[r²SCAN+rVV10] hydroxylated monoclinic ZrO2(-111), with 4.5 bridging OH per nm², pyridine adsorbed, 1.33 nm² cell (remark: not checked against measurements; includes a rearrangement of the surface): molecular adsorption energy (negative if bound) = -1.25 eV
[r²SCAN+rVV10] clean (111) surface of copper, MoCl5 adsorbed on a full inhibitor layer of ethanol (bound by EtOH → C2H5O* + ½ H2; 4.7 per nm²), less one molecule per cell,, 1.48 nm² supercell (remark: not checked against measurements; the inhibitors move aside, over an unknown barrier): molecular adsorption energy (negative if bound) = -3.89 eV
[r²SCAN+rVV10] a-Al2O3 with an OH site density of 7.2 sites/nm², dicarbonyl(methylcyclopentadienyl)(nitrosyl)molybdenum adsorbed, 1.11 nm² supercell (remark: not checked against measurements; one patch of a glass that a learned potential made; the slab has a lower form): molecular adsorption energy (negative if bound) = -1.10 eV
[r²SCAN+rVV10] clean (110) surface of tungsten, HfCl4 adsorbed on a full inhibitor layer of pyrrole (bound by pyrrole → C4H4N* + ½ H2; 4.7 per nm²), 1.48 nm² supercell (remark: not checked against measurements): molecular adsorption energy (negative if bound) = -0.65 eV
[r²SCAN+rVV10] clean (110) surface of molybdenum, H2O adsorbed on a full inhibitor layer of trimethoxy(propyl)silane (bound by Si(nPr)(OMe)3 → SiC5H13O2* + CH2O* + ½ H2; 2.0 per nm²), 1.54 nm² supercell (remark: this method missed its lab check on layers' densities and losses): molecular adsorption energy (negative if bound) = -0.60 eV
[rev-vdW-DF2//r²SCAN+rVV10] amorphous Si3N4 with 4.3 NH2 and 4.3 NH per nm², tetrakis(dimethylamido)hafnium adsorbed on a full inhibitor layer of acetic acid (bound by AcOH + NH2* → C2H3O2* + NH3; 4.3 per nm²), 1.16 nm² cell (remark: not checked against measurements; one patch of a glass that a learned potential made; the slab has a lower form): molecular adsorption energy (negative if bound) = -0.70 eV
[optB88-vdW//r²SCAN+rVV10] bare TiN(100) surface, (benzene)(1,3-cyclohexadiene)ruthenium adsorbed on a full inhibitor layer of butanethiol (bound by BuSH → C4H9S* + ½ H2; 5.6 per nm²), less one molecule per cell,, 1.78 nm² supercell (remark: not checked against measurements; the reference layer relaxed to a lower form): molecular adsorption energy (negative if bound) = -0.81 eV
[ωB97M-V//r²SCAN+rVV10] a-HfO2 with an OH site density of 6.7 sites/nm², HfCl4 adsorbed on a full inhibitor layer of 2,2,6,6-tetramethyl-3,5-heptanedione (enol) (bound by Hthd + OH* → C11H19O2* + H2O; 1.7 per nm²), less one molecule per cell,, 1.19 nm² supercell (remark: not checked against measurements; one patch of a glass that a learned potential made): molecular adsorption energy (negative if bound) = -2.96 eV